r²SCAN+D3(BJ) gives a sheet of Mo1 S1 Te1 (R3m, #160) (4L) (remark: doubtful) a work function of 6.02 eV.

PBE predicts that the (110) surface of NbRu2Al (P4/mmm) (8.8 Å film) has a work function of 4.55 eV.

PBE gives a (100) slab of bct Sn (I4/mmm, #139) (d$_{slab}$ = 11.9 Å) a density of states within about 0.4 eV of the Fermi level of 0.624 states/eV per atom.

r2SCAN predicts that a (10$\bar{1}$0) slab of hcp Ni (d$_{slab}$ = 17.2 Å) has a net magnetic moment of 0.73 μB per atom.